DFT results

Q: What does PBE0-D3(BJ) give for gaseous SbBr?
A: The dipole moment μ is 1.76 D, the HOMO eigenvalue is -6.35 eV, the calculated E_LUMO − E_HOMO is 3.34 eV, the E_ZPE is 1.6 kJ mol⁻¹, the molar entropy under standard conditions of pressure, 298 K is 262 J/(mol K) and the harmonic wavenumber of the most intense infrared absorption is 260 cm-1.